{"compound": "SiO2 on polar 4H-SiC surfaces", "system": "Si vacancy with added 2 H (charge -1; spin moment 1 μB; 3.4 Å into the 4H-SiC from the interface at the Si face (0001) of 4H-SiC; nearest its centre are H at 0.8 Å, H at 0.8 Å and C at 1.9 Å) in a stack", "method": "PBEsol on HSE06 geometries", "remark": "atoms' shifts narrowly missed their lab check; one small model of the interface", "initial-state Si 2p BE with the defect minus that without it, for one atom 3.0 Å from the defect center [eV]": -0.80, "defect-induced ΔEB(Si 2p) (initial state, averaged over 3 atoms 3.1 Å from the defect center) [eV]": -0.48, "defect-induced Si 2p core-level binding energy shift (initial-state approximation, mean of 2 atoms at 3.3 Å from the defect centre, lower-valued of 2 groups there) [eV]": -0.85, "average initial-state Si 2p BE shift due to the defect for the 2 atoms in the higher-valued of 2 groups 3.3 Å from its center [eV]": -0.53, "defect-induced ΔEB(C 1s) (initial state, averaged over 2 atoms 3.7 Å from the defect center) [eV]": -0.42}
{"compound": "nitrided SiO2 on Si(001)", "system": "Si dangling bond (backed by three Si) with added Cl (charge 0; 0.4 Å into the Si from the interface; nearest its centre are Cl at 1.0 Å, Si at 1.0 Å and Si at 2.8 Å) in a stack", "method": "PBEsol on HSE06 geometries", "remark": "atoms' shifts narrowly missed their lab check; one small model of the interface", "initial-state Si 2p BE with the defect minus that without it, for one atom 1.0 Å from the defect center [eV]": 0.71, "initial-state Si 2p BE with the defect minus that without it, for one atom 2.8 Å from the defect center [eV]": -0.07, "initial-state Si 2p BE with the defect minus that without it, for one atom 2.9 Å from the defect center [eV]": -0.03, "initial-state Si 2p BE with the defect minus that without it, for one atom 3.0 Å from the defect center [eV]": 0.09, "initial-state O 1s BE with the defect minus that without it, for one atom 3.4 Å from the defect center [eV]": -0.01, "defect-induced ΔEB(O 1s) (initial state, one atom 3.5 Å from the defect center, lower of 2 distinct values there) [eV]": -0.12}